ZrAuCu, (100)-cut slab, about 8 Å thick, with Ti for the outermost Au by r2SCAN meta-GGA (remark: doubtful) -> work function Φ 3.55 eV
MoPt4Ni3 [C2/m], Cu substituting for Ni (Cu_Ni) (next to 4 Mo and 8 Pt), 1 in 12 by r2SCAN meta-GGA -> substitution energy 0.22 eV